DFT-PBEsol predicts that BaAg2SbAs (P4/mmm) (2 + 2 superlattice) has an electronic density of states near the Fermi level (within about 0.4 eV) of 0.357 states/eV per atom.

hybrid DFT (HSE06) predicts that YbPt2As2 (Fmmm) has an electronic density of states near the Fermi level (within about 0.4 eV) of 0.373 states/eV per atom.